Simulation summary

compound, case, method, remark, result
Sb(OH)3 + C2H5NO2 = Sb(C2H4NO2)(OH)2(H2O) (aqueous), "ligand, in any protonation state: glycinate", PBE0-D3(BJ)/SMD//B3LYP-D4 with no outer waters, "not checked against measurements, and ωB97M-V/SMD's mean absolute error on binding constants is 8.1 log units", log10 of the equilibrium constant at 25 °C -2.9
complex formation in water (C4H6O6 + [Hf(OH)6]²⁻ → [Hf(C4H3O6)(OH)3(H2O)]²⁻ + 2 H2O), "ligand, in any protonation state: L-tartrate", r2SCAN-D4/SMD//B3LYP-D4 with no outer waters, "not checked against measurements, and ωB97M-V/SMD's mean absolute error on binding constants is 8.1 log units", log10 of the equilibrium constant at 25 °C 23.8
the aqueous equilibrium [TaO(OH)3(H2O)2] + C2H4O3 ⇌ [Ta(C2H2O3)(OH)3(H2O)] + 2 H2O, "ligand, in any protonation state: glycolate", r2SCAN-D4/SMD//B3LYP-D4 with no outer waters, "not checked against measurements, and ωB97M-V/SMD's mean absolute error on binding constants is 8.1 log units", log10 of the equilibrium constant at 25 °C 10.4
aqueous equilibrium [NbO(OH)4(H2O)]⁻ + C4H6O6 ⇌ [NbO(C4H4O6)(OH)2]⁻ + 3 H2O, "ligand, in any protonation state: L-tartrate", LC-ωPBE-D3(BJ)/SMD//B3LYP-D4 with no outer waters, "not checked against measurements, and ωB97M-V/SMD's mean absolute error on binding constants is 8.1 log units", log10 of the equilibrium constant at 25 °C 15.0
reaction [Sb(HO2)(OH)5]⁻ + H2O2 ⇌ [Sb(HO2)2(OH)4]⁻ + H2O in aqueous solution, "ligand, in any protonation state: peroxide", DLPNO-CCSD(T)/CBS//B3LYP-D4 plus ωB97M-V/SMD solvation with no outer waters, "not checked against measurements, and ωB97M-V/SMD's mean absolute error on binding constants is 8.1 log units", log10 of the equilibrium constant at 25 °C -0.9
aqueous equilibrium [SiO(OH)3]⁻ + C2H5NO2 ⇌ [Si(C2H4NO2)(OH)4]⁻, "ligand, in any protonation state: glycinate", LC-ωPBE-D3(BJ)/SMD//B3LYP-D4 with no outer waters, "not checked against measurements, and ωB97M-V/SMD's mean absolute error on binding constants is 8.1 log units", log10 of the equilibrium constant at 25 °C -1.0
the aqueous equilibrium [MoO2(H3SiO4)(OH)(H2O)2] + H4SiO4 ⇌ [MoO2(H3SiO4)2(H2O)2] + H2O, "ligand, in any protonation state: silicate", r2SCAN-D4/SMD//B3LYP-D4 with no outer waters, "not checked against measurements, and ωB97M-V/SMD's mean absolute error on binding constants is 8.1 log units", log10 of the equilibrium constant at 25 °C -0.6
the aqueous equilibrium [Zr(OH)4(H2O)2] + HNO2 ⇌ [Zr(NO2)(OH)3(H2O)2] + H2O, "ligand, in any protonation state: nitrite", PBE0-D3(BJ)/SMD//B3LYP-D4 with 12 explicit outer waters, "not checked against measurements, and ωB97M-V/SMD's mean absolute error on binding constants is 1.8 log units", log10 of the equilibrium constant at 25 °C 3.8
the aqueous equilibrium [Zr(OH)4(H2O)2] + C2H6O2 ⇌ [Zr(C2H5O2)(OH)3(H2O)] + 2 H2O, "ligand, in any protonation state: ethylene glycol", ωB97M-V/SMD//B3LYP-D4 with 12 explicit outer waters, "not checked against measurements, and ωB97M-V/SMD's mean absolute error on binding constants is 1.8 log units", log10 of the equilibrium constant at 25 °C 1.4; standard Gibbs energy of reaction at 25 °C -8.1 kJ/mol
complex formation in water (C3H4O4 + [Hf(OH)6]²⁻ → [Hf(C3H2O4)(OH)4]²⁻ + 2 H2O), "ligand, in any protonation state: malonate", r2SCAN-D4/SMD//B3LYP-D4 with 12 explicit outer waters, "not checked against measurements, and ωB97M-V/SMD's mean absolute error on binding constants is 1.8 log units; a structure keeps a stray imaginary mode", log10 of the equilibrium constant at 25 °C 14.5
the aqueous equilibrium [MoO2F(OH)(H2O)2] + HF ⇌ [MoO2F2(H2O)2] + H2O, -, ωB97M-V/SMD//B3LYP-D4 with 12 explicit outer waters, "not checked against measurements, and ωB97M-V/SMD's mean absolute error on binding constants is 1.8 log units", log10 of the equilibrium constant at 25 °C 2.3; standard Gibbs energy of reaction at 25 °C -13.0 kJ/mol
aqueous equilibrium [VO(OH)3] + H3PO4 + H2O ⇌ [VO2(H2PO4)(H2O)3], "ligand, in any protonation state: phosphate", LC-ωPBE-D3(BJ)/SMD//B3LYP-D4 with no outer waters, "not checked against measurements, and ωB97M-V/SMD's mean absolute error on binding constants is 8.1 log units", log10 of the equilibrium constant at 25 °C -4.0
the aqueous equilibrium [VO2(H2O)4]⁺ + H2O2 ⇌ [VO(O2)(H2O)4]⁺ + H2O, "ligand, in any protonation state: peroxide", PBE0-D3(BJ)/SMD//B3LYP-D4 with no outer waters, "not checked against measurements, and ωB97M-V/SMD's mean absolute error on binding constants is 8.1 log units", log10 of the equilibrium constant at 25 °C 6.7
aqueous-phase ligand exchange between [Si(OH)4] and C2H5NO2 yielding [Si(C2H4NO2)(OH)3] + H2O, "ligand, in any protonation state: acetohydroxamate", ωB97M-V/SMD//B3LYP-D4 with 12 explicit outer waters plus a DLPNO-CCSD(T) correction found without them, "not checked against measurements, and ωB97M-V/SMD's mean absolute error on binding constants is 1.8 log units", log10 of the equilibrium constant at 25 °C -1.6
the aqueous equilibrium [Sb(OH)3] + C6H8O7 ⇌ [Sb(C6H6O7)(OH)] + 2 H2O, "ligand, in any protonation state: citrate", PBE0-D3(BJ)/SMD//B3LYP-D4 with no outer waters, "not checked against measurements, and ωB97M-V/SMD's mean absolute error on binding constants is 8.1 log units", log10 of the equilibrium constant at 25 °C 4.7
the aqueous equilibrium [TeOF(OH)4]⁻ + HF ⇌ [TeOF2(OH)3]⁻ + H2O, -, PBE0-D3(BJ)/SMD//B3LYP-D4 with 12 explicit outer waters, "not checked against measurements, and ωB97M-V/SMD's mean absolute error on binding constants is 1.8 log units", log10 of the equilibrium constant at 25 °C -2.0
VO(OH)3 + C2H2O4 = VO(C2O4)(OH)(H2O)2 (aqueous), "ligand, in any protonation state: oxalate", r2SCAN-D4/SMD//B3LYP-D4 with no outer waters, "not checked against measurements, and ωB97M-V/SMD's mean absolute error on binding constants is 8.1 log units", log10 of the equilibrium constant at 25 °C 1.7
reaction [Sn(OH)6]²⁻ + H2O2 ⇌ [Sn(HO2)(OH)5]²⁻ + H2O in aqueous solution, "ligand, in any protonation state: peroxide", ωB97M-V/SMD//B3LYP-D4 with 12 explicit outer waters plus a DLPNO-CCSD(T) correction found without them, "not checked against measurements, and ωB97M-V/SMD's mean absolute error on binding constants is 1.8 log units", log10 of the equilibrium constant at 25 °C 2.9
[Zr(OH)4(H2O)2](aq) + C4H6O6 ⇌ [Zr(C4H3O6)(OH)(H2O)3](aq) + 2 H2O, "ligand, in any protonation state: L-tartrate", PBE0-D3(BJ)/SMD//B3LYP-D4 with no outer waters, "not checked against measurements, and ωB97M-V/SMD's mean absolute error on binding constants is 8.1 log units", log10 of the equilibrium constant at 25 °C 10.9
the aqueous equilibrium [B(OH)3] + C6H8O7 ⇌ [B(C6H6O7)(OH)(H2O)] + H2O, "ligand, in any protonation state: citrate", r2SCAN-D4/SMD//B3LYP-D4 with 12 explicit outer waters, "not checked against measurements, and ωB97M-V/SMD's mean absolute error on binding constants is 1.8 log units", log10 of the equilibrium constant at 25 °C 1.4
the aqueous equilibrium [TeCl(OH)3(H2O)2] + Cl⁻ + H⁺ ⇌ [TeCl2(OH)2(H2O)] + 2 H2O, -, r2SCAN-D4/SMD//B3LYP-D4 with 12 explicit outer waters, "not checked against measurements, and ωB97M-V/SMD's mean absolute error on binding constants is 1.8 log units", log10 of the equilibrium constant at 25 °C -3.6
the aqueous equilibrium [Mo(OH)4(H2O)2] + HF ⇌ [MoF(OH)3(H2O)2] + H2O, -, ωB97M-V/SMD//B3LYP-D4 with no outer waters, "not checked against measurements, and ωB97M-V/SMD's mean absolute error on binding constants is 8.1 log units", log10 of the equilibrium constant at 25 °C 8.6; standard Gibbs energy of reaction at 25 °C -49.3 kJ/mol
aqueous ligand substitution [Zr(OH)4(H2O)2] + H⁺ + Br⁻ → [ZrBr(OH)3(H2O)2] + H2O, -, r2SCAN-D4/SMD//B3LYP-D4 with 12 explicit outer waters, "not checked against measurements, and ωB97M-V/SMD's mean absolute error on binding constants is 1.8 log units", log10 of the equilibrium constant at 25 °C -1.0
complex formation in water (C3H4O4 + [Sn(OH)6]²⁻ → [Sn(C3H2O4)(OH)4]²⁻ + 2 H2O), "ligand, in any protonation state: malonate", ωB97M-V/SMD//B3LYP-D4 with no outer waters, "not checked against measurements, and ωB97M-V/SMD's mean absolute error on binding constants is 8.1 log units", log10 of the equilibrium constant at 25 °C 16.8; standard Gibbs energy of reaction at 25 °C -96.0 kJ/mol